{"compound": "4H-silicon carbide", "system": "complex formed by a carbon vacancy and silicon-site vanadium, 4H, charge 0, S = 1/2, hexagonal C and Si sites, approx. Cs symmetry", "method": "r2SCAN on HSE06 geometries", "spin population summed over all C atoms [electrons]": -0.04, "spin population summed over all Si atoms [electrons]": -0.07, "spin population summed over all V atoms [electrons]": 1.11}
{"compound": "C", "space_group": "Fd-3m", "system": "S on C's site next to Si on C's site, charge -1, spin 1/2, about Cs symmetry", "method": "PBEsol on HSE06 geometries", "spin population summed over all C atoms [electrons]": 0.77, "spin population summed over all S atoms [electrons]": 0.21, "spin population summed over all Si atoms [electrons]": 0.01}